Fr3BeH5 [I4/mcm] by HSE => calculated bandgap energy 3.36 eV
BaNi(PO4)2 [P-3] by HSE => calculated bandgap energy 2.74 eV
TaCoRuPt [Pmmm, no. 47] by r²SCAN => size of the spin moment per cobalt atom with spin-orbit interaction included 1.58 μ_B
Cs2AgLaI6 [P-3m1] by r2SCAN+rVV10 => calculated bandgap energy 2.80 eV
V4O7F5 [P1, no. 1] by r2SCAN+U => Neel temperature 1.7 K, mean-field ordering temperature 8.5 K, paramagnetic Curie temperature θp -7.4 K, spin wave (SW) bandwidth WSW 4.7 meV, maximum magnon velocity v_max 3.2 km s⁻¹
C6H18N4O6 [P21/c, no. 14] by r2SCAN+rVV10 => splitting of the top two valence bands 0.00 eV
K3OAt [Pm-3m, no. 221] by r2SCAN+rVV10 => V/N 29.8 Å3/atom
Pd3Pt2 [I4/mmm, no. 139] by r²SCAN => logarithmic volume derivative of the magnetic moment 3.38, K 212 GPa
Li6Mn2O7 [P-1, no. 2] by r2SCAN+U => net magnetization 0.00 Bohr magnetons per atom
Ag2Au3Ge [Cmmm, no. 65] by r²SCAN => V/N 17.7 Å3/atom
Ac3RhSe2 [Immm, no. 71] by r2SCAN+rVV10 => density of states at the Fermi level with spin-orbit coupling 0.64 per eV per atom
Rb2Al2Sb2O7 [P-3m1] by r²SCAN => electronic band gap at the r2SCAN level without SOC 3.96 eV
La4Ni3Bi8 [P-4m2, no. 115] by r2SCAN+rVV10 => average interband ε₂ between 800 and 2500 nm 28
Ca2Ga3Si [Cm, no. 8] by r²SCAN => orbital-resolved DOS at EF for Ca 3d (eV⁻¹ per Ca atom) 0.35, orbital-resolved DOS at EF for Ga 4s (eV⁻¹ per Ga atom) 0.067, orbital-resolved DOS at EF for Ga 4p (eV⁻¹ per Ga atom) 0.23, orbital-resolved DOS at EF for Si 3p (eV⁻¹ per Si atom) 0.24
SrIrCu3 [Cmcm, no. 63] by r²SCAN => calculated band gap in the presence of spin-orbit coupling 0.00 eV
MgCr2O2(PO4)2 [P1, no. 1] by r2SCAN+U => electron effective mass along the c axis 0.22 mₑ
Ti5Mn4Fe [P4/mmm, no. 123] by r²SCAN => C11 173 GPa, C12 18.4 GPa, C13 20.7 GPa, C33 143 GPa, C44 58.2 GPa, C66 56.3 GPa
Sc3Hf3MnTe2 [P-62m, no. 189] by r²SCAN => size of the spin moment per manganese atom with spin-orbit interaction included 2.77 μ_B, net spin magnetic moment including spin–orbit interaction 3.31 μB per formula unit
Sc4GeSe3 [Cmmm] by r²SCAN => Bader partial charge averaged over Sc sites 1.61 e, Bader partial charge averaged over Ge sites -1.98 e, Bader partial charge averaged over Se sites -1.49 e
C10H14O2 [P21/c, no. 14] by r2SCAN+rVV10 => electron density-of-states effective mass 2.3 mₑ, effective density of states for electrons at T = 300 K 8.8e+19 per cm³, energy of the next conduction band above the lowest one 0.15 eV, effective mass of a hole (m*h) 7.5 mₑ, density of states effective mass of holes 16 mₑ, valence band effective density of states Nv at 300 K 1.6e+21 per cm³
Ti2Ni2Sn [Cmmm, no. 65] by r²SCAN => Bader partial charge averaged over Ti sites 1.36 e, Bader partial charge averaged over Ni sites -1.05 e, Bader partial charge averaged over Sn sites -0.63 e
Ca5Ni17Ge8 [Amm2, no. 38] by r²SCAN => ΔEf -0.42 eV atom⁻¹
ZrMoP [P-62m, no. 189] by r²SCAN => C11 358 GPa, C12 142 GPa, C13 128 GPa, C33 346 GPa, C44 139 GPa
Ag4MnSe4 [I-42m, no. 121] by r²SCAN => free-carrier plasma frequency 1.13 eV, Fermi velocity vF (rms) 2.41 ×10⁵ m/s, product of resistivity and mean free path 98.7 ×10⁻¹⁶ Ω m², transport spin polarization 61 %
YMg14Al [Amm2, no. 38] by r²SCAN => lightness (L*) 93, redness (a*) 0.00, yellowness (b*) 1, C* 1
BaAg10In2 [Fmmm, no. 69] by r²SCAN => ΔEf -0.08 eV atom⁻¹
Ra2HfSe4 [I4/mmm, no. 139] by r2SCAN+rVV10 => valence-band hole effective mass within the ab plane 0.76 mₑ, hole effective mass along the c axis 1.1 mₑ
TiV2Mo6 [C2/m] by r²SCAN => magnitude of CQ(V) 0.766 MHz, max. NQR freq. (V) 0.151 MHz
CrCoRuAl [F-43m] by r²SCAN => K/G 1.58, longitudinal sound velocity 6.81 km s⁻¹, shear-wave speed cs 3.99 km s⁻¹, average sound velocity 4.42 km s⁻¹, Debye temp. 568 K, κL,min 1.5 W/m-K
Na2LiNp3Se6 [C2/m, no. 12] by r2SCAN+rVV10 shifted to the HSE06 gap => refractive index at 589 nm nearly normal to the ab plane 2.51, refractive index at 589 nm for light polarized at 44° to a 3.38, n (λ = 589 nm, E at 45° to b) 3.36
Rb4Ni3F10 [I4/mmm] by r2SCAN+U => Neel temperature 123 K, mean-field ordering temperature 213 K, paramagnetic Curie temperature θp -222 K, spin wave (SW) bandwidth WSW 58 meV, maximum magnon velocity v_max 21 km s⁻¹
Gd2ZrO5 [Cmcm, no. 63] by r²SCAN => electron density-of-states effective mass 0.61 mₑ, effective density of states for electrons at T = 300 K 1.2e+19 per cm³, energy difference from the first conduction band to the next with the same spin 0.50 eV, effective mass of a hole (m*h) 2.3 mₑ, density of states effective mass of holes 3.6 mₑ, valence band effective density of states Nv at 300 K 1.7e+20 per cm³